A vacant H site (Va(H)) in C18H6F6N2O4 (P2_1/c, #14) (4e site (0.23, 0.73, 0.07), in equilibrium with the decomposition products of the host) was studied in r2SCAN+rVV10 with HSE06 band edges, where its formation energy with Fermi level in mid gap equals 1.67 eV. Within r2SCAN+rVV10 with HSE06 band edges, Cd-site Dy (Dy(Cd)) in MgCdSe2 (R3m, #160) (at the allowed chemical potentials that minimize its formation energy) is found to have a formation energy with Fermi level in mid gap of 0.66 eV. Si vacancy in chalcopyrite MgSiP2 (I-42d) (in the growth that favours it most) was studied in r2SCAN with HSE06 band edges, where its formation energy with Fermi level in mid gap equals 2.66 eV. Within r2SCAN with HSE06 band edges, Zr on Y's site in YVO4 (Cmcm) (in the growth that favours it most) (remark: further charges may be stable) is found to have a formation energy with Fermi level in mid gap of -0.28 eV.